| formula | method | valence offset (film less substrate) [eV] | conduction offset (film less substrate) [eV] |
|---|---|---|---|
| Pnma Sr2Ge(001) on P-4m2 AlGaAs2(001) [zincblende (100)] | r2SCAN+rVV10 with HSE06 band edges | 0.23 | -0.74 |